DFT results

At the r²SCAN molecular dynamics level, one impact of a neutral 25 eV Ne atom on initially bare Si(100), with buckled dimers (p(2×2)), after adding 13.5 F per nm² (incident along the normal, aimed at a point 0.1 Å from the highest Si atom, on a line that passes 1.30 Å from F 0.8 Å above the top and 1.50 Å from F 0.6 Å above the top, slab at 0 K, depths below the host's highest atom, negative above it) (remark: one trajectory, not a mean) shows a potential energy gained by the system at time 235.8 fs of 9.77 eV.
At the PBEsol level, Co→Ir substitution (Co in place of Ir) at the Σ3 (111)[11̄0] symmetric tilt GB in CsCl-structure IrAl (one impurity atom per 0.62 nm²) (remark: not checked against measurements; the fracture surfaces are metastable) shows a change in ideal work of separation per segregant atom, Rice-Wang thermodynamic model, segregant at its most favourable site on either fracture surface (negative if embrittling) of -0.25 eV.